{"formula": "orthorhombic Au₂SiSe₃", "sg": "Imm2, No. 44", "xc": "r²SCAN-L", "remark": "doubtful: it includes the strain energy of another functional's geometry", "formation energy [eV per atom]": -0.05}
{"formula": "monoclinic Zn₃Al", "sg": "C2/m, No. 12", "case": "biaxially strained by +2% in the (010) plane", "xc": "r²SCAN-L", "density of states within about 0.2 eV of the Fermi level [states/eV per atom]": 0.299, "mean in-plane stress, positive in tension [GPa]": 1.593}